Relaxed structures from a DFT study of an O vacancy near the interface of amorphous Al2O3 on SnO(001)

They can include metastable forms and reference structures, such as a clean host or a free molecule. Learned potentials proposed many of the starting structures, and made any amorphous part.

A periodic cell (Al100O245Sn96, charge +1, net moment 1 μB), relaxed in HSE06+D3(BJ):
441
Lattice="10.7281 10.7281 0 -10.7281 10.7281 0 0 0 28.4067" pbc="T T T"
Sn 4.549 4.663 1.624
Sn -0.755 4.758 1.618
Sn -3.542 7.409 1.625
Sn 7.234 7.391 1.592
Sn -1.004 10.139 1.63
Sn 9.766 10.134 1.642
Sn -3.619 12.722 1.645
Sn 7.118 12.746 1.626
Sn 1.745 12.842 1.639
Sn 4.551 15.423 1.632
Sn -0.754 15.485 1.618
Sn 1.765 2.068 1.704
Sn 1.831 7.471 1.795
Sn 4.375 10.087 1.804
Sn 1.855 18.238 1.845
Sn -6.411 10.049 1.854
O -2.173 3.383 2.642
O 3.252 6.111 2.74
O 5.751 8.703 2.679
O -2.165 14.113 2.669
O 0.329 0.784 2.822
O -4.775 5.994 2.786
O 5.955 6.014 2.751
O -2.089 6.068 2.759
O -4.982 8.675 2.792
O 8.443 8.745 2.842
O -2.285 8.755 2.849
O 0.398 8.832 2.787
O -5.052 11.36 2.835
O 3.02 11.444 2.788
O 5.677 11.36 2.796
O 0.344 11.52 2.77
O 3.186 14.129 2.833
O -2.091 16.798 2.753
O 3.266 16.827 2.771
O 0.39 19.568 2.837
O 3.197 3.405 2.861
O 0.497 3.466 2.921
O 0.598 6.152 2.855
O 3.106 8.792 2.949
O -2.371 11.448 2.899
O 8.345 11.452 2.872
O -4.853 14.049 2.872
O 5.874 14.038 2.876
O 0.503 14.196 2.909
O 0.602 16.887 2.867
O -7.739 11.455 2.951
O -7.663 8.748 3.137
Sn -0.948 2.098 3.95
Sn -3.455 4.692 3.902
Sn 4.575 7.344 3.932
Sn -0.936 12.822 3.946
Sn -3.459 15.421 3.896
Sn 1.883 4.746 3.993
Sn -6.169 7.328 4.015
Sn -0.888 7.437 3.951
Sn -3.642 10.063 3.984
Sn 7.102 10.06 3.954
Sn 1.663 10.179 3.973
Sn -6.267 12.777 4.018
Sn 4.451 12.786 3.978
Sn 1.883 15.475 3.99
Sn -0.885 18.158 3.963
Sn -9.084 10.164 4.078
Sn 1.789 1.992 6.487
Sn 4.591 4.643 6.477
Sn -0.773 4.655 6.467
Sn -3.508 7.317 6.473
Sn 7.218 7.318 6.473
Sn 1.859 7.358 6.473
Sn -6.316 10.002 6.487
Sn -0.95 10.017 6.474
Sn 4.412 10.003 6.475
Sn 9.772 10.015 6.482
Sn -3.574 12.681 6.47
Sn 1.79 12.718 6.479
Sn 7.148 12.678 6.474
Sn -0.773 15.382 6.469
Sn 4.591 15.364 6.481
Sn 1.854 18.081 6.483
O -2.15 3.29 7.544
O 0.37 0.645 7.579
O 3.216 3.319 7.584
O -4.771 5.961 7.639
O -2.093 5.978 7.593
O 0.599 6.011 7.626
O 3.271 6.004 7.576
O 5.956 5.966 7.643
O -4.933 8.645 7.563
O 5.792 8.646 7.558
O 0.428 8.69 7.566
O -4.99 11.329 7.593
O -2.309 11.34 7.648
O 5.733 11.326 7.593
O -7.679 11.363 7.641
O 0.377 11.372 7.575
O 3.05 11.359 7.632
O -2.147 14.02 7.55
O 3.215 14.039 7.585
O -2.096 16.707 7.592
O 0.595 16.734 7.636
O 3.272 16.723 7.58
O 0.42 19.417 7.574
O 0.525 3.328 7.688
O -7.613 8.675 7.709
O -2.245 8.658 7.67
O 3.117 8.678 7.699
O 8.475 8.655 7.679
O 8.41 11.341 7.656
O -4.831 14.014 7.67
O 5.896 14.008 7.679
O 0.527 14.052 7.682
Sn -0.897 1.962 8.746
Sn -3.449 4.624 8.748
Sn -0.891 12.688 8.744
Sn -3.45 15.353 8.749
Sn 1.911 4.665 8.752
Sn -6.186 7.313 8.756
Sn -0.823 7.325 8.75
Sn 4.54 7.319 8.754
Sn -8.998 10.02 8.76
Sn -3.629 9.99 8.755
Sn 1.734 10.02 8.755
Sn 7.091 9.989 8.759
Sn -6.25 12.683 8.758
Sn 4.474 12.676 8.76
Sn 1.91 15.385 8.754
Sn -0.829 18.051 8.757
Sn 1.816 1.854 11.223
Sn -0.738 4.488 11.209
Sn 1.817 12.583 11.226
Sn -0.739 15.218 11.214
Sn -6.062 15.299 11.242
Sn 4.664 15.298 11.243
Sn -3.534 7.267 11.267
Sn 1.944 7.265 11.259
Sn 7.194 7.267 11.27
Sn -6.315 9.937 11.311
Sn -0.959 9.945 11.262
Sn 4.413 9.937 11.313
Sn 9.768 9.944 11.263
Sn -3.569 12.594 11.28
Sn 7.157 12.594 11.28
Sn 1.943 17.993 11.262
O 0.357 0.539 12.321
O -2.105 3.188 12.334
O -2.028 5.873 12.312
O 0.357 11.267 12.322
O -7.449 13.937 12.269
O -2.105 13.916 12.338
O 3.278 13.937 12.273
O -2.028 16.602 12.319
O 0.58 3.201 12.436
O -4.706 5.908 12.443
O 0.652 5.896 12.383
O 3.331 5.909 12.35
O -4.915 8.608 12.385
O 0.414 8.559 12.356
O 5.813 8.608 12.387
O -2.337 11.213 12.444
O 8.39 11.214 12.443
O -5.004 11.28 12.42
O 5.723 11.28 12.422
O 0.58 13.93 12.439
O -4.707 16.636 12.445
O 0.651 16.625 12.388
O 3.331 16.637 12.352
O 0.415 19.288 12.358
O -7.692 11.28 12.463
O 3.035 11.28 12.465
O -4.789 13.961 12.496
O 5.938 13.961 12.497
O -2.232 8.517 12.563
O 8.497 8.518 12.564
O -7.611 8.593 12.552
O 3.116 8.593 12.553
Sn -0.789 7.18 13.337
Sn -0.789 17.911 13.342
Sn 1.998 4.508 13.48
Sn 1.997 15.237 13.484
Sn -0.849 1.883 13.57
Sn -3.408 4.543 13.57
Sn -6.168 7.232 13.626
Sn 4.559 7.231 13.626
Sn -3.644 9.935 13.602
Sn 7.084 9.936 13.603
Sn -9.004 9.96 13.607
Sn 1.723 9.959 13.607
Sn -6.255 12.639 13.589
Sn -0.848 12.61 13.572
Sn 4.473 12.638 13.592
Sn -3.409 15.271 13.573
O -0.239 4.544 15.649
O -0.244 15.284 15.647
Al -0.327 6.506 15.882
Al -0.33 17.244 15.891
O 1.506 6.25 16.072
O 1.501 16.982 16.083
O -7.661 8.79 16.446
O 3.075 8.798 16.442
Al 1.366 4.532 16.557
Al 1.361 15.261 16.557
O 0.091 8.188 16.666
O 0.088 18.921 16.687
O -1.786 6.042 16.921
O -1.785 16.78 16.935
O 2.569 3.455 17.025
Al 1.868 7.715 16.957
O 2.567 14.184 17.018
Al 1.861 18.441 16.975
Al -1.188 4.373 17.131
Al -1.192 15.109 17.127
O -1.857 10.767 17.318
O 0.549 12.317 17.345
O 0.537 1.604 17.354
O 8.875 10.765 17.36
O -2.088 2.969 17.641
Al -0.871 9.285 17.639
Al -6.881 9.771 17.611
Al 3.861 9.775 17.608
O -2.092 13.696 17.605
O 5.812 14.749 17.695
O -4.92 14.759 17.689
Al -0.871 20.008 17.675
Al -8.564 12.719 17.829
Al 2.174 12.717 17.824
Al -1.044 1.508 17.943
O -7.371 11.412 17.919
O 3.384 11.421 17.916
Al -1.046 12.236 17.902
O -2.43 8.532 17.964
O 8.299 8.53 18.003
O -5.091 9.394 17.989
O 5.648 9.399 18.008
O 0.289 4.715 18.079
O 0.285 15.43 18.081
Al -3.409 10.205 18.188
Al 7.328 10.204 18.229
Al -2.379 6.841 18.375
Al -3.77 13.699 18.391
Al 6.955 13.693 18.414
Al -2.373 17.563 18.402
O -6.364 6.667 18.514
O 4.369 6.684 18.51
O 1.728 7.109 18.659
O -4.033 11.955 18.708
O 1.719 17.823 18.674
O 6.706 11.952 18.752
O -3.975 6.622 18.919
O -3.973 17.349 18.936
Al -5.008 5.135 19.03
Al -5.199 7.89 18.983
Al 5.538 7.892 18.996
Al -4.999 15.861 19.035
O -7.687 9.304 19.132
O 3.053 9.317 19.128
O -0.034 9.433 19.208
O -0.039 20.141 19.246
Al 0.491 5.934 19.379
Al 0.49 16.636 19.392
O -1.278 6.202 19.588
O -1.165 11.947 19.621
O -1.277 16.908 19.609
O -1.137 1.208 19.663
Al 3.226 6.166 19.704
O -8.54 12.673 19.694
O 2.208 12.673 19.689
Al 3.221 16.883 19.713
O -3.681 4.066 19.839
Al -7.737 10.998 19.83
Al 3.018 11.01 19.832
O -3.659 14.793 19.821
Al 1.563 8.595 19.926
O -3.071 10.105 19.969
O 7.666 10.103 20.017
Al 1.563 19.294 19.951
O 1.876 5.027 20.216
O 1.882 15.738 20.222
O 4.546 5.134 20.438
Al -1.209 10.08 20.446
O 4.546 15.853 20.441
Al 9.528 10.066 20.497
Al -4.327 11.503 20.468
Al 6.414 11.486 20.512
O -5.065 8.384 20.708
O 5.673 8.38 20.726
O -6.188 11.313 20.657
O 4.552 11.312 20.693
Al 2.079 3.31 20.812
O 0.539 7.307 20.774
Al 2.091 14.027 20.822
O 0.533 17.992 20.801
Al -0.766 1.994 21.139
O 2.987 7.348 21.054
O -8.87 9.991 21.1
O 1.885 10.001 21.097
Al -0.754 12.735 21.086
O 2.98 18.069 21.057
O -1.812 8.472 21.309
O -1.803 19.178 21.343
Al -1.331 6.697 21.352
O -4.507 13.014 21.434
Al -1.324 17.393 21.383
Al -3.523 9.009 21.518
O 6.253 12.991 21.487
O 0.558 3.048 21.615
Al -3.506 3.879 21.592
Al 7.214 8.979 21.558
O 0.557 13.776 21.588
Al -3.493 14.592 21.582
O -1.897 3.157 21.847
O -0.666 11.11 21.835
O -1.895 13.85 21.837
O -7.192 13.893 21.812
O 3.549 13.879 21.832
O -2.877 5.803 21.908
Al -6.285 7.913 21.92
Al 4.449 7.908 21.927
O 10.004 11.112 21.91
O -2.871 16.502 21.911
Al -6.129 12.518 21.966
Al 4.616 12.513 22.009
Al 1.489 6.438 22.054
O -3.894 10.678 22.095
Al 1.478 17.135 22.089
Al 4.314 4.831 22.224
O 6.82 10.643 22.151
Al 4.331 15.559 22.226
O -0.144 5.603 22.293
O -0.157 16.295 22.363
O -5.742 6.475 22.724
O 4.96 6.472 22.738
Al 2.085 9.469 22.742
Al -8.668 9.469 22.753
Al -0.598 3.943 22.859
O 2.601 5.282 22.915
Al -0.632 14.61 22.92
O 2.629 15.997 22.926
O -6.903 9.204 22.963
O 3.844 9.198 22.991
O -4.737 15.039 23.013
O 5.986 15.004 23.036
Al -4.006 6.375 23.134
O -3.853 8.248 23.082
O 6.882 8.193 23.11
Al -4.031 17.016 23.137
O 1.489 7.839 23.23
O 1.476 18.555 23.241
Al -0.235 11.28 23.545
Al -0.288 0.556 23.638
Al -3.368 11.333 23.601
O -6.372 11.796 23.55
O 4.389 11.801 23.613
Al 7.352 11.293 23.655
O -9.406 10.603 23.847
O -0.338 2.314 23.936
O 1.353 10.583 23.86
O -0.217 12.999 23.913
O -1.806 10.681 24.11
O -3.466 12.981 24.124
O 8.884 10.646 24.198
O 7.295 12.938 24.234
O -1.563 4.538 24.26
Al -6.094 9.978 24.344
O -1.618 15.083 24.346
Al 4.65 9.942 24.382
Al 2.644 4.812 24.638
O -6.758 14.381 24.649
Al -4.892 14.053 24.673
Al 5.824 14.051 24.713
O 3.981 14.358 24.719
Al 2.648 15.527 24.652
O -3.597 6.653 24.835
O -4.341 10.39 24.806
O -3.634 17.276 24.841
Al 1.472 7.436 24.93
Al 6.932 8.349 24.901
Al -3.829 8.456 24.883
O 6.368 10.371 24.86
Al 1.44 18.144 24.943
Al -7.035 12.539 25.085
Al 3.723 12.534 25.149
Al -2.301 3.203 25.192
O 1.059 4.291 25.227
O -5.62 8.406 25.243
O 1.076 14.978 25.22
O 5.14 8.382 25.299
O 2.895 6.416 25.431
Al -2.366 13.684 25.425
O 2.883 17.14 25.42
O -0.042 6.743 25.456
O -0.044 17.383 25.471
Al 0.438 2.529 25.56
O -7.164 10.608 25.619
Al 0.477 13.234 25.562
Al -0.61 5.063 25.69
O 3.629 10.595 25.702
O -8.686 12.547 25.673
O 2.077 12.508 25.724
Al -0.641 15.696 25.699
O -3.743 4.069 25.826
O 1.476 8.882 25.83
Al -9.083 10.706 25.796
Al 1.647 10.694 25.821
O 1.4 19.614 25.81
O -0.095 0.559 25.918
Al -1.674 10.587 25.891
O -5.474 12.744 25.878
O -3.775 14.709 25.908
O 8.461 8.718 25.979
O -2.288 8.857 26
Al 9.05 10.471 25.983
O -0.067 11.273 25.956
O 5.286 12.727 25.981
Al -3.676 5.738 26.329
Al -6.422 7.208 26.292
Al 4.321 7.178 26.33
O -0.959 3.325 26.37
Al -4.443 11.455 26.407
O -2.739 11.892 26.414
O -0.889 13.995 26.442
Al -3.677 16.386 26.354
Al 6.264 11.37 26.454
Al -1.16 7.561 26.636
Al -1.136 18.196 26.661
O -1.957 5.974 26.818
O 7.915 11.451 26.823
O -1.963 16.629 26.847
O -5.19 6.229 26.985
O 5.554 6.206 27.027
O -7.324 8.235 27.422
Al -6.88 9.989 27.377
O 3.438 8.226 27.47
Al 3.805 9.983 27.451
Al 1.563 8.643 27.624
O -5.235 10.488 27.564
Al 1.575 19.397 27.602
O -8.636 10.395 27.668
O 2.071 10.372 27.721
O -0.102 8.16 27.86
O -0.076 18.848 27.866

A periodic cell (Al100O245Sn96), relaxed in HSE06+D3(BJ):
441
Lattice="10.7281 10.7281 0 -10.7281 10.7281 0 0 0 28.4067" pbc="T T T"
Sn 1.759 2.028 1.733
Sn 4.555 4.614 1.683
Sn -0.762 4.715 1.655
Sn 7.189 7.348 1.675
Sn -3.551 7.353 1.67
Sn -1.014 10.097 1.678
Sn 9.722 10.095 1.692
Sn -3.63 12.669 1.694
Sn 7.096 12.662 1.695
Sn 1.751 12.769 1.707
Sn -0.764 15.446 1.665
Sn 4.552 15.352 1.679
Sn 1.851 7.455 1.838
Sn -6.421 9.989 1.879
Sn 4.326 9.991 1.866
Sn 1.846 18.187 1.859
O -2.173 3.334 2.69
O -2.168 14.07 2.712
O 0.311 0.746 2.844
O -4.78 5.932 2.831
O -2.093 6.022 2.809
O 3.261 6.043 2.793
O -4.998 8.613 2.832
O 5.739 8.612 2.823
O 0.375 8.804 2.824
O 0.312 11.477 2.823
O -4.78 16.66 2.829
O -2.097 16.757 2.816
O 3.26 16.77 2.8
O 0.37 19.532 2.847
O 3.197 3.347 2.907
O 0.602 6.125 2.888
O -2.303 8.709 2.895
O 8.428 8.71 2.904
O -5.068 11.296 2.873
O 5.665 11.294 2.873
O 2.979 11.396 2.921
O -4.852 13.977 2.938
O 5.874 13.975 2.926
O 3.194 14.076 2.894
O 0.597 16.851 2.907
O 0.499 3.431 2.953
O -7.755 11.398 2.976
O -2.392 11.404 2.958
O 8.336 11.403 2.959
O 0.502 14.157 2.954
O 3.061 8.703 3.131
O -7.681 8.693 3.168
Sn -3.457 4.634 3.944
Sn -0.951 2.057 3.99
Sn 1.882 4.71 4.023
Sn -6.186 7.27 4.047
Sn 4.545 7.271 4.036
Sn -0.886 7.394 3.985
Sn -3.659 10.009 4.027
Sn 7.073 10.006 4.032
Sn 4.442 12.715 4.043
Sn -0.946 12.781 3.99
Sn -3.46 15.362 3.954
Sn 1.883 15.432 4.026
Sn -0.889 18.121 4
Sn -9.101 10.115 4.095
Sn 1.63 10.121 4.062
Sn -6.28 12.713 4.058
Sn 1.782 1.95 6.522
Sn -0.78 4.621 6.504
Sn 4.583 4.588 6.517
Sn -3.52 7.275 6.51
Sn 1.844 7.315 6.515
Sn 7.207 7.275 6.512
Sn -6.331 9.952 6.522
Sn -0.968 9.981 6.513
Sn 4.397 9.952 6.52
Sn 9.759 9.981 6.518
Sn -3.585 12.636 6.511
Sn 7.141 12.635 6.512
Sn 1.782 12.677 6.518
Sn -0.78 15.348 6.506
Sn 4.584 15.315 6.517
Sn 1.843 18.041 6.519
O 0.361 0.612 7.62
O -2.154 3.257 7.584
O 3.209 3.267 7.635
O -2.102 5.943 7.637
O 3.262 5.951 7.615
O -4.95 8.595 7.605
O 5.777 8.596 7.606
O 0.408 8.656 7.607
O -5.005 11.276 7.63
O 0.362 11.339 7.616
O 5.721 11.276 7.631
O -2.153 13.985 7.587
O 3.209 13.993 7.633
O -2.103 16.671 7.637
O 3.263 16.677 7.616
O 0.407 19.384 7.611
O 0.52 3.294 7.724
O -4.779 5.913 7.68
O 0.588 5.977 7.678
O -2.266 8.62 7.715
O 8.461 8.62 7.719
O -7.691 11.313 7.68
O -2.325 11.306 7.704
O 3.037 11.312 7.677
O 8.4 11.307 7.707
O -4.836 13.96 7.722
O 0.521 14.02 7.722
O 5.892 13.959 7.724
O -4.781 16.642 7.681
O 0.587 16.703 7.682
O -7.628 8.628 7.756
O 3.1 8.628 7.754
Sn -0.903 1.929 8.783
Sn -3.456 4.582 8.786
Sn 1.903 4.622 8.791
Sn -6.198 7.265 8.793
Sn -0.838 7.291 8.791
Sn 4.528 7.266 8.794
Sn -3.647 9.947 8.796
Sn 7.079 9.947 8.798
Sn -9.012 9.98 8.797
Sn 1.716 9.981 8.795
Sn -6.26 12.63 8.799
Sn 4.467 12.629 8.799
Sn -0.901 12.655 8.782
Sn -3.456 15.31 8.787
Sn 1.904 15.347 8.791
Sn -0.839 18.018 8.794
Sn -0.749 4.464 11.235
Sn -0.749 15.191 11.235
Sn 1.809 1.823 11.253
Sn -3.551 7.23 11.294
Sn 1.936 7.233 11.284
Sn 7.177 7.23 11.294
Sn -6.329 9.895 11.344
Sn -0.973 9.927 11.283
Sn 4.399 9.894 11.345
Sn 9.755 9.927 11.283
Sn -3.58 12.56 11.312
Sn 1.809 12.55 11.253
Sn 7.147 12.56 11.312
Sn -6.069 15.255 11.274
Sn 4.659 15.255 11.274
Sn 1.936 17.961 11.282
O 0.343 0.52 12.347
O -2.038 5.849 12.342
O 0.343 11.248 12.348
O -7.455 13.896 12.309
O 3.273 13.896 12.309
O -2.038 16.577 12.342
O -2.113 3.163 12.361
O 0.644 5.876 12.41
O 3.323 5.87 12.372
O 0.399 8.542 12.368
O -4.932 8.564 12.422
O 5.796 8.564 12.423
O -5.017 11.236 12.449
O -2.112 13.891 12.362
O 0.644 16.604 12.409
O 3.323 16.598 12.371
O 0.4 19.27 12.366
O 0.574 3.18 12.461
O -4.716 5.864 12.473
O -7.705 11.24 12.494
O -2.349 11.19 12.482
O 3.023 11.24 12.495
O 5.711 11.236 12.45
O 8.379 11.19 12.482
O -4.795 13.917 12.538
O 0.574 13.908 12.461
O 5.933 13.917 12.538
O -4.716 16.591 12.473
O -2.248 8.494 12.578
O 8.48 8.495 12.578
O -7.628 8.551 12.591
O 3.1 8.551 12.592
Sn -0.801 7.164 13.354
Sn -0.8 17.893 13.353
Sn 1.988 4.481 13.506
Sn 1.988 15.209 13.506
Sn -0.857 1.861 13.599
Sn -3.413 4.51 13.602
Sn -9.022 9.926 13.634
Sn -3.655 9.899 13.631
Sn 1.706 9.926 13.635
Sn 7.074 9.899 13.631
Sn -6.264 12.596 13.624
Sn -0.856 12.589 13.599
Sn 4.464 12.596 13.625
Sn -3.413 15.238 13.603
Sn -6.184 7.189 13.658
Sn 4.544 7.189 13.659
O -0.242 4.559 15.647
O -0.241 15.289 15.644
Al -0.326 6.519 15.893
Al -0.324 17.25 15.893
O 1.507 6.259 16.075
O 1.508 16.989 16.076
O -7.653 8.803 16.432
O 3.076 8.799 16.429
Al 1.363 4.538 16.558
Al 1.364 15.268 16.556
O 0.095 8.2 16.668
O 0.095 18.929 16.671
O -1.785 6.057 16.928
O -1.784 16.786 16.926
O 2.572 3.466 17.021
Al 1.87 7.722 16.964
O 2.571 14.193 17.016
Al 1.871 18.452 16.966
Al -1.191 4.387 17.128
Al -1.191 15.116 17.124
O 0.544 1.613 17.334
O -1.852 10.773 17.32
O 8.88 10.773 17.328
O 0.544 12.339 17.327
O -2.092 2.977 17.61
Al -0.867 9.291 17.65
Al -6.872 9.783 17.6
Al 3.858 9.781 17.596
O -2.093 13.706 17.603
O -4.919 14.761 17.686
O 5.809 14.763 17.692
Al -0.865 20.019 17.656
Al -8.558 12.727 17.822
Al 2.17 12.725 17.816
Al -1.043 1.519 17.912
O -7.358 11.426 17.902
O 3.37 11.424 17.896
Al -1.045 12.247 17.9
O -2.425 8.54 17.973
O 8.303 8.539 17.976
O -5.083 9.407 17.987
O 5.647 9.405 17.982
O 0.285 4.718 18.076
O 0.285 15.446 18.074
Al -3.401 10.214 18.197
Al 7.328 10.215 18.199
Al -2.374 6.85 18.39
Al -3.769 13.706 18.397
Al 6.961 13.708 18.402
Al -2.373 17.576 18.388
O -6.366 6.694 18.501
O 4.362 6.689 18.5
O 1.72 7.111 18.66
O -4.025 11.962 18.714
O 6.708 11.963 18.715
O 1.721 17.841 18.662
O -3.975 6.638 18.917
O -3.976 17.359 18.911
Al -4.995 5.146 19.032
Al -5.198 7.905 18.984
Al 5.533 7.902 18.977
Al -4.999 15.87 19.028
O -7.68 9.32 19.117
O 3.05 9.318 19.113
O -0.032 9.431 19.217
O -0.03 20.16 19.223
Al 0.491 5.928 19.385
Al 0.493 16.656 19.383
O -1.149 1.231 19.629
O -1.276 6.2 19.597
O -1.154 11.961 19.616
O -1.276 16.926 19.595
Al 3.227 6.168 19.702
O -8.53 12.678 19.683
O 2.199 12.678 19.678
Al 3.229 16.899 19.706
O -3.654 4.089 19.821
Al -7.724 11.009 19.826
Al 3.007 11.009 19.821
O -3.66 14.809 19.82
Al 1.574 8.582 19.936
Al 1.574 19.31 19.941
O -3.062 10.115 19.978
O 7.669 10.116 19.98
O 1.883 5.024 20.202
O 1.886 15.753 20.198
O 4.552 5.145 20.432
O 4.558 15.882 20.436
Al -1.202 10.082 20.456
Al 9.53 10.084 20.466
Al -4.317 11.507 20.478
Al 6.419 11.507 20.48
O 4.554 11.326 20.647
O -5.057 8.397 20.71
O 5.676 8.396 20.7
O -6.179 11.322 20.656
Al 2.083 3.313 20.81
O 0.536 7.287 20.787
Al 2.085 14.043 20.804
O 0.536 18.013 20.785
O 2.983 7.36 21.038
O 2.983 18.092 21.042
Al -0.756 2.02 21.102
O -8.849 10.003 21.091
O 1.878 10.003 21.084
Al -0.757 12.751 21.085
O -1.803 8.474 21.314
O -1.802 19.2 21.315
Al -1.327 6.691 21.37
O -4.495 13.021 21.432
O 6.24 13.027 21.424
Al -1.329 17.415 21.368
Al -3.514 9.008 21.535
Al 7.215 9.013 21.533
O 0.557 3.067 21.589
Al -3.494 3.888 21.585
O 0.556 13.795 21.58
Al -3.497 14.612 21.583
O -1.893 3.155 21.83
O -0.681 11.13 21.836
O -7.183 13.9 21.804
O -1.895 13.877 21.826
O 3.548 13.905 21.796
O -2.871 5.811 21.907
Al -6.281 7.925 21.916
Al 4.451 7.921 21.903
O 10.048 11.126 21.852
O -2.873 16.528 21.902
Al -6.119 12.529 21.968
Al 4.615 12.538 21.953
Al 1.474 6.433 22.08
O -3.891 10.68 22.107
O 6.841 10.684 22.11
Al 1.473 17.16 22.079
Al 4.322 4.844 22.222
Al 4.329 15.575 22.224
O -0.16 5.594 22.346
O -0.161 16.319 22.343
O -5.754 6.494 22.731
O 4.973 6.489 22.719
Al -8.65 9.482 22.746
Al 2.083 9.479 22.737
Al -0.634 3.914 22.915
O 2.615 5.292 22.909
O 3.845 9.217 22.941
Al -0.634 14.638 22.911
O 2.618 16.02 22.901
O -6.889 9.217 22.964
O -4.738 15.046 23.008
O 5.998 15.051 23.008
Al -4.015 6.349 23.14
O -3.84 8.24 23.093
O 6.884 8.23 23.08
Al -4.018 17.074 23.131
O 1.488 7.847 23.232
O 1.482 18.574 23.23
Al -0.243 11.301 23.549
O 4.395 11.817 23.535
Al -0.258 0.57 23.573
Al -3.365 11.339 23.613
Al 7.34 11.341 23.636
O -6.356 11.808 23.553
O -9.391 10.607 23.842
O 1.343 10.608 23.828
O -0.248 2.302 23.91
O -0.244 13.026 23.905
O -1.804 10.684 24.115
O 8.905 10.688 24.127
O -3.457 12.995 24.124
O 7.279 13.002 24.131
O -1.621 4.409 24.335
Al -6.077 9.979 24.35
Al 4.66 9.973 24.324
O -1.622 15.124 24.33
Al 2.641 4.824 24.637
O 3.984 14.394 24.642
Al 2.647 15.548 24.627
Al -4.888 14.072 24.671
Al 5.842 14.064 24.681
O -6.755 14.393 24.65
O -3.597 6.633 24.841
O -4.331 10.395 24.819
O 6.385 10.368 24.81
O -3.603 17.353 24.831
Al 1.451 7.446 24.939
Al -3.809 8.44 24.894
Al 6.913 8.436 24.88
Al 1.443 18.166 24.934
Al 3.721 12.546 25.07
Al -7.019 12.55 25.089
O 1.058 4.295 25.208
O 5.117 8.396 25.235
O 1.062 15.024 25.188
O -5.605 8.409 25.252
Al -2.368 3.009 25.406
O 2.883 6.431 25.425
Al -2.357 13.719 25.407
O 2.884 17.157 25.409
O -0.062 17.439 25.449
O -0.054 6.72 25.454
Al 0.476 13.27 25.545
Al 0.462 2.541 25.553
O -7.15 10.612 25.619
O 3.576 10.616 25.569
Al -0.65 5.029 25.691
O -8.664 12.551 25.687
O 2.08 12.562 25.671
Al -0.65 15.748 25.683
O 1.452 8.912 25.806
Al -9.078 10.72 25.795
Al 1.68 10.729 25.788
O 1.417 19.63 25.807
O -0.083 0.573 25.936
O -3.77 4.035 25.893
Al -1.655 10.596 25.896
Al 9.029 10.591 25.911
O -0.051 11.304 25.939
O 5.273 12.743 25.885
O -5.456 12.759 25.88
O -3.765 14.751 25.887
O 8.452 8.838 26.011
O -2.258 8.856 26.017
Al -3.671 5.719 26.34
Al -6.416 7.209 26.293
Al 4.319 7.214 26.297
Al -3.674 16.436 26.33
O -0.906 3.307 26.432
Al -4.431 11.465 26.416
O -2.727 11.898 26.421
O -0.888 14.039 26.428
Al 6.193 11.39 26.534
O 7.923 11.837 26.471
Al -1.118 7.557 26.663
Al -1.141 18.269 26.651
O -1.957 5.982 26.846
O -1.965 16.692 26.837
O -5.183 6.237 26.993
O 5.547 6.231 26.99
O -7.319 8.238 27.425
O 3.469 8.283 27.431
Al -6.871 9.992 27.37
Al 3.953 10.058 27.351
Al 1.641 8.714 27.592
O -5.237 10.512 27.579
Al 1.585 19.408 27.594
O -8.62 10.401 27.676
O 2.169 10.432 27.665
O -0.014 8.159 27.864
O -0.058 18.856 27.873
